First-principles data

diamond (C), nearest-neighbor Al_C–H_i pair, M_tot = 1 μ_B at q = -1, M_tot = 0 μ_B at q = -2 | DD-r²SCAN (remark: the pair isn't bound at some charges) | E(1-/2-) - E_VBM: 5.08 eV | E_CBM - E(1-/2-): 0.50 eV
Ta2AlC (space group P63/mmc), Mo_Ta center | PBEsol on r²SCAN geometries (remark: not checked against measurements) | heat of solution of molybdenum (references: bulk Mo and bulk Ta): 0.76 eV
FePd (space group P4/mmm), cleavage on the (001) plane, L10 structure, cut between atomic planes 1.86 Å apart, with Fe outermost on one side and Pd on the other | GGA-PBEsol | areal density of broken bonds: 56.2 per nm² | longitudinal elastic constant normal to the plane: 297 GPa
reaction [Pb(C4H5O6)(H2O)4]⁺ ⇌ [Pb(C4H4O6)(H2O)] + 3 H2O + H⁺ in aqueous solution, ligand, in any protonation state: L-tartrate | PBE0-D3(BJ)/SMD//B3LYP-D4 with no outer waters and a literature proton hydration energy (remark: the same calculation in ωB97M-V/SMD missed its lab check; the method's mean absolute error on like measurements is 4.1 log units) | −log₁₀ Ka (T = 25 °C): -0.5
monoclinic (P21/c) Hf0.25Zr0.75O2 with La on 12.5% of the cation sites and compensating vacancies on 3.12% of the O sites, stress-free, one quasi-random Zr21Hf7La4O62 cell | r²SCAN+rVV10 | density: 6.757 g/cm3 | effective polar phonon frequency: 321 cm-1
cubic BN (F-43m) doped with S on 3.12% of the N sites (2.7×10²¹ cm⁻³), periodic dopants in charge state q = 0, undoped lattice parameters from r2SCAN, w/o SOC | TASK on r²SCAN geometries (remark: not checked against measurements) | Fermi level relative to the conduction band minimum of the undoped host at the same electron concentration with a jellium background: 0.790 eV
H3PO4 attack on an AlCl2(H2O)-SbH2 cluster representing AlSb with Al–Sb bond rupture in aqueous medium, 3 additional explicit H₂O, etchant at 1 mol L⁻¹, path starting with binding of the new group at the metal center | ωB97M-V/C-PCM//B3LYP-D4 (remark: this method missed its lab check; includes the metal's uptake of water; the metal may hold too few waters) | ΔG(separated reactants → reactant complex) at 25 °C: -1.8 kJ mol⁻¹ | Gibbs free energy of the first transition state (Al-O bond formation and H transfer) relative to the separated reactants at 25 °C: 20.1 kJ mol⁻¹ | free energy at 25 °C of the intermediate with the bond unbroken and a new non-aqua ligand on the metal centre, relative to the isolated reactants: -38.4 kJ mol⁻¹ | Gibbs energy change from the separated reactants to transition state 2 (Al–Sb bond scission accompanied by 2 hydrogen transfers) at 25 °C: -6.3 kJ mol⁻¹ | free energy of the product complex with respect to the isolated reactants at 25 °C: -121.1 kJ mol⁻¹
ordered Mg0.125Zn0.875Se (space group F-43m), C_i center, ordered alloy | DD-RSH-CAM (remark: a lower state may be missing; this method missed its lab check) | E(3+/2+) - E_VBM: 0.52 eV | E_CBM - E(3+/2+): 2.68 eV | E(2+/1+) - E_VBM: 0.88 eV | E_CBM - E(2+/1+): 2.32 eV | E(1+/0) - E_VBM: 1.34 eV | E_CBM - E(1+/0): 1.86 eV
monoclinic ZrO2 (space group P21/c), Nb on Zr's site next to Si on Zr's site, in its lowest form at each charge | DD-r²SCAN (remark: its two charges lie on unlike sites or axes; not checked against measurements) | E(0/1-) - E_VBM: 4.79 eV | ∂(ε(0/-1) − E_VBM)/∂P: 24 meV/GPa | pressure dependence of the (0/-1) level depth below EC, d(EC − ET)/dP: -22 meV/GPa
Ga-Zn-O in the amorphous phase (Ga:Zn at. ratio 1:5), O atom (bonded to 1 Ga and 2 Zn at 1.82 to 1.90 Å), defect-free, melt-quenched sample 6 | r2SCAN meta-GGA (remark: such values missed their lab check; a learned potential made the glass) | ¹⁷O quadrupolar coupling constant C_Q: 4.14 MHz | ηQ: 0.53
tetragonal rutile SnO2, In_Sn center, charge 0, spin 1/2, about Cs symmetry, nucleus: Sn with 6 O at 2.01 to 2.17 Å, 2.17 Å from the atom with the most spin | HSE06 hybrid DFT | net spin within the atom's Voronoi cell: -0.006 electrons | spin-up minus spin-down s occupation in the atom's PAW sphere: -0.003 electrons | l = 1 component of the spin population in the atom's PAW sphere: -0.006 electrons | integrated d spin density inside the atomic PAW sphere: -0.003 electrons | f-projected spin magnetization within the atom's PAW sphere: 0.001 electrons
TiAl3 (space group I4/mmm), I migration by the interstitial mechanism, at rest I takes a site of Al and pushes that atom out, in the fastest direction, nearly isotropic, under 1 bar of I2, as if the solution stayed dilute and no compound formed | r²SCAN+rVV10 + harmonic transition-state theory on rescaled r²SCAN geometries and vibrations (remark: not checked against measurements; the lowest interstitial has a host atom off its site, which may take a high barrier to reach; a lower, broken-up form of the interstitial isn't counted; the small cell strains the saddle, raising its energy; one saddle of the network is mostly a move of host atoms, with an assumed prefactor; a lower path may have been missed; reaching this path from the most stable site may cost more) | common logarithm of the permeability coefficient in atoms per metre per second at 100 °C: -81.5 | common logarithm of the permeability coefficient in atoms per metre per second at 400 °C: -37.6 | common logarithm of the permeability coefficient in atoms per metre per second at 800 °C: -17.1
fluorine substituting for oxygen in amorphous indium gallium zinc oxide (In:Ga:Zn = 1:3:6), 3-fold O site, pre-defect distances 1.82/1.83 Å to Ga and 1.98 Å to Zn | DD-PBE0 (remark: a learned potential made the glass; not checked against measurements; one site in one model) | Fermi level, counted upwards from the conduction band minimum, at which the ion takes two electrons and parts into a neutral O vacancy and a distant ion (charge +1): -0.47 eV
Cu Σ5 (001) twist GB (fcc) with P, solute swapped for a Cu atom 1.1 Å from the plane of the boundary, one per 0.64 nm² of boundary area | r2SCAN meta-GGA (remark: this method missed its lab check) | segregation energy relative to a substitutional site in bulk Cu (negative = favorable segregation): -0.50 eV
In vacancy near the Al2O3/cation-terminated In0.5Ga0.5As(001) interface, site bound to 2 As and 3 O in In0.5Ga0.5As, 0.3 Å from interface 2, where its lower cation-terminated (001) face meets Al2O3 | HSE06 hybrid DFT (remark: one site in one model; the defect moves or rebonds away from this site; includes a wider rearrangement of the stack; not converged with the cell's size; this method missed its lab check) | thermodynamic charge transition level ε(+1/-1) referenced to the In0.5Ga0.5As valence band maximum: 0.34 eV | CTL (+1/-1) depth below the In0.5Ga0.5As CBM: 0.18 eV | (+1/-1) charge transition level above the a-Al2O3 VBM: 2.27 eV | (+1/-1) charge transition level below the CBM of amorphous Al2O3: 3.17 eV
vacancy on the Si site near the interface of the HfO2/SiO2 layers on Si(001), 4-fold Si-coordinated site in Si, 7.2 Å away from interface 1, where the upper Si(001) face meets SiO2 | TASK (remark: one site in one model; shallow levels aren't counted; a nearby site is lower; a lower state of another sort isn't counted; the defect moves or rebonds away from this site) | stable charge state at the Si VBM: 1 e | defect charge state with the Fermi level at the Si conduction band edge: -2 e
clean Ir(111) surface, band of the Ir-F stretch of F bonded to Ir (one mode per cell) at the reacting site after the step MoF6 → MoF5* + F*, supercell cross-section 1.0 nm² | r²SCAN+rVV10 (remark: such values missed their lab check in r2SCAN+rVV10; the product may have lower forms) | ω_harm: 553 cm-1
V_O defect in the vicinity of the interface between a-Al2O3 and the (001) surface of SnO, 0.8 Å deep in the a-Al2O3 layer measured from interface 2, bonded to 2 Al | HISS (remark: one site in one model; a metastable level in HSE06; includes a wider rearrangement of the stack; not converged with the cell's size; a lower structure may be missing; the same calculation in HSE06 missed its lab check) | thermodynamic charge transition level ε(+2/+1) referenced to the SnO valence band maximum: 0.40 eV
interstitial O in amorphous Ga-Zn oxide (Ga:Zn = 1:1), at a site where it rests at charge 0 as a peroxide ion, with O bonded to Ga at 1.93 Å, Zn at 2.02 Å, and O bonded to Zn at 1.96 Å, Zn at 1.96 Å | DD-PBE0 (remark: a learned potential made the glass; not checked against measurements, and a related check on crystals missed; a single hole may be bound too weakly; one site in one model; may include the glass's own relaxation) | effective correlation energy U_eff: -0.43 eV
In-Ga-O in the amorphous phase (In:Ga at. ratio 2:1), O atom (bonded to 2 In and 1 Ga; to 3 In and 1 Ga without the defect; 3.02 Å from the defect) at an O vacancy holding one H (charge -1; as H on metal; the missing O was bonded to 2 In and 1 Ga; nearest metals In at 1.6 Å, Ga at 1.8 Å, In at 2.2 Å, In at 3.5 Å and In at 3.5 Å) | HSE06 on r²SCAN geometries (remark: such values missed their lab check; a learned potential made the glass; it may ionize in a larger cell; metals trap two of the electrons, and in HSE06 such forms are almost never as stable as charge +1) | ¹⁷O quadrupolar coupling constant C_Q: 3.71 MHz
gaseous Mn(OH)(CO)3, name: tricarbonyl(hydroxo)manganese | CCSD(T)//ωB97X-D3(BJ) (remark: not checked against measurements; spin-contaminated) | vertical first electron affinity: 0.90 eV | electron affinity (adiabatic): 1.47 eV | E(neutral) − E(anion) at the anion's equilibrium geometry: 1.98 eV
*CH3CHCHC(CH3)O → *CH3CCHC(CH3)O + *H on the Al/Ru-terminated RuAl(110) facet | RPBE//rev-vdW-DF2 | Ea from the adsorbed reactant: 0.67 eV | ETS relative to the gas-phase reactant: -0.18 eV
cubic ZnSe, nearest-neighbor v_Se–H_i pair, charge -1, C2v symmetry, local vibrational mode: the 3rd highest of 3, a bend or wag of H across its bonds to Zn and Zn | r2SCAN meta-GGA (remark: the cell may be too small) | harmonic vibrational wavenumber: 581 cm-1 | vibrational wavenumber in the harmonic approximation using a cell with 64 sites and a single k point: 573 cm-1 | harmonic vibrational frequency of the deuterated defect (H → D): 414 cm-1
a single F adatom on Os(0001) | GGA-PBEsol (remark: not checked against measurements) | Eb of the adatom relative to the free atom (negative = bound): -4.241 eV